First-principles data

crystal	symmetry	system	method	result
D011 nickel trialuminide	-	-	PBEsol	density of states within about 0.4 eV of the Fermi energy 0.287 states/eV per atom
NbW$_{4}$Si$_{10}$	I4/mmm	As$_\text{Si}$ defect (site 3 of 5), with 10% arsenic	r²SCAN	density of states within about 0.4 eV of the Fermi energy 0.209 states/eV per atom
W$_{2}$TiMoS$_{8}$	P3m1	vanadium dopant on a Mo site, 1-in-4 replacement	BEEF-vdW	density of states within about 0.4 eV of the Fermi energy 0.212 states/eV per atom
Hf$_{4}$Zr$_{2}$C$_{5}$	R$\bar{3}$m	vanadium dopant on a Hf site (site 1 of 2), 1-in-12 replacement	r2SCAN+SOC	density of states within about 0.4 eV of the Fermi energy 0.412 states/eV per atom
FeCoAl$_{2}$	P4/mmm	Sn$_\text{Al}$ defect, 1-in-16 replacement	r²SCAN	density of states within about 0.4 eV of the Fermi energy 0.632 states/eV per atom; spin polarization near the Fermi level -32.02 %; total spin moment per cell 1.943 μB; maximum site-projected spin moment 1.209 μB
Y$_{3}$Pt$_{2}$Zn$_{9}$	C2/m	neutral V$_\text{Y}$ defect (next to 4 Pt and 12 Zn), periodic cell with 28 atoms	vdW-DF	density of states within about 0.4 eV of the Fermi energy 0.488 states/eV per atom
TaS2	R-3m	Au substituting for Ta, 1 in 8	HSE06	density of states within about 0.4 eV of the Fermi energy 0.386 states/eV per atom
Zr$_{4}$GaPN$_{2}$	P$\bar{6}$m2	neutral Ga$_\text{N}$ defect, periodic cell with 32 atoms	r2SCAN+SOC	density of states within about 0.4 eV of the Fermi energy 0.281 states/eV per atom
Nb14RuPt	Cmmm	-	HSE06	density of states within about 0.4 eV of the Fermi energy 0.769 states/eV per atom
Zr$_{3}$PtPd$_{2}$Zn$_{3}$	P31m	-	LAK	density of states within about 0.4 eV of the Fermi energy 0.648 states/eV per atom
Ca$_{2}$Pt$_{3}$CuAl$_{4}$	C222	-	HISS	density of states within about 0.4 eV of the Fermi energy 0.349 states/eV per atom
Hf2TiVN4	R-3m	O substituting for N (next to 3 Hf and 3 V), 25% O	vdW-DF-C09	density of states within about 0.4 eV of the Fermi energy 0.486 states/eV per atom; spin polarization near the Fermi level 15.75 %; total spin moment per cell 1.052 μB; maximum site-projected spin moment 1.019 μB
Ti10Ge3Si3	Amm2	Sb substituting for Si (site 2 of 2), 1 in 6	PBEsol	density of states within about 0.4 eV of the Fermi energy 0.752 states/eV per atom
Ta4MoCr	P4/mmm	neutral Ta-on-Mo antisite, 24-atom cell	OFR2	density of states within about 0.4 eV of the Fermi energy 1.092 states/eV per atom
La$_{2}$Pd$_{5}$Pt$_{7}$Sb$_{2}$	Fmm2	-	rSCAN	density of states within about 0.4 eV of the Fermi energy 0.344 states/eV per atom
La$_{2}$Ni$_{3}$IrGe$_{4}$	P$\bar{4}$m2	Mn$_\text{Ni}$ defect (5-fold site), 1-in-12 replacement	PBEsol	density of states within about 0.4 eV of the Fermi energy 0.614 states/eV per atom; spin polarization near the Fermi level -5.43 %; maximum site-projected spin moment 2.434 μB